First-principles data

[SevenNet-0 (machine-learned potential)] Hf3C2 (space group P63/mmc), at 6 GPa: volume = 15 Å³ per atom